Simulation summary

Calculations on the reaction SiH2Cl2* → SiHCl2* + H* on Ru(0001) with RPBE//rev-vdW-DF2 (remark: it probably has a faster way to split; no saddle, as the path falls straight to the products; a reactant or product has no intact minimum) yield an energy of the highest point on the proposed path relative to the gas-phase reactant of 0.48 eV.

Calculations on the reaction Co(CO)4* → Co(CO)3* + CO* on Co/Si-terminated CoSi(100) with r2SCAN+rVV10//rev-vdW-DF2 (remark: the same calculation in rev-vdW-DF2 missed its lab check; it probably has a faster way to split; no saddle was found on the path; the slab's lower magnetic state isn't used; a reactant or product has no intact minimum) yield an energy of the highest point on the proposed path relative to the gas-phase reactant of -3.01 eV.

Calculations on SiH₂I₂* → SiH₂I* + I* on Mo(321) with r2SCAN+rVV10//rev-vdW-DF2 (remark: the same calculation in rev-vdW-DF2 missed its lab check; it probably has a faster way to split; no saddle, as the path falls straight to the products; a reactant or product has no intact minimum; further bonds break past the saddle) yield an energy of the highest point on the proposed path relative to the gas-phase reactant of -4.68 eV.

Calculations on the reaction Br2* → 2 Br* on Si-terminated hexagonal MoSi2(10-11) with r2SCAN+rVV10//rev-vdW-DF2 (remark: the same calculation in rev-vdW-DF2 missed its lab check; no saddle, as the path falls straight to the products; a reactant or product has no intact minimum) yield an energy of the highest point on the proposed path relative to the gas-phase reactant of -0.98 eV.

Calculations on I2* → 2 I* on W(110) with rev-vdW-DF2 (remark: this method missed its lab check; no saddle, as the path falls straight to the products; a reactant or product has no intact minimum) yield an energy of the highest point on the proposed path relative to the gas-phase reactant of -4.54 eV.

With optB88-vdW//rev-vdW-DF2, we obtain for the reaction CuCl* → Cu* + Cl* on Al-terminated θ-CuAl2(001) precovered with 4.1 CH3 per nm² (1.46 nm² cell) (remark: the same calculation in rev-vdW-DF2 missed its lab check on clean surfaces' barriers; the surface itself rearranges; no saddle, as the path falls straight to the products; the top lies below the separated reactants or products) an energy of the highest point on the proposed path relative to the gas-phase reactant of -3.29 eV.

Calculations on HI_ads → H_ads + I_ads on HfN(100), Hf/N-terminated with r2SCAN+rVV10//rev-vdW-DF2 (remark: the same calculation in rev-vdW-DF2 missed its lab check; probably too high; no saddle, as the path falls straight to the products; a reactant or product has no intact minimum) yield an energy of the highest point on the proposed path relative to the gas-phase reactant of -0.73 eV.

Calculations on the decomposition of Al(C₂H₅)₃* to Al(C₂H₅)₂* + C₂H₅* on the (110) face of NiAl terminated by both aluminum and nickel and carrying 12.8 Al adatoms per square nanometer (surface cell area 0.94 nm²) with RPBE//rev-vdW-DF2 (remark: no saddle, as the path falls straight to the products) yield an energy of the highest point on the proposed path relative to the gas-phase reactant of -0.22 eV.